{"compound": "baddeleyite-type HfO2", "system": "interstitial gold (Au_i), overall spin moment 0 μB when the defect charge is +3, 1 μB when it is +2", "method": "DD-r2SCAN", "remark": "one charge is never the lowest (negative U); such values missed their lab check", "classical (Franck-Condon) emission energy for radiative electron capture at charge +3 [eV]": 2.59, "vertical photoionization energy for electron emission from charge state +2 [eV]": 5.37}